Simulation summary

CoFeTe2 (No. 115) / rev-vdW-DF2 / mean atomic volume: 21.3 Å3/atom
Ni3Sn4 (001) surface (No. 12), 10.0 Å thick film / DFT (PBE) (remark: doubtful: it includes the strain energy of another functional's geometry) / surface formation energy: 0.82 J m⁻²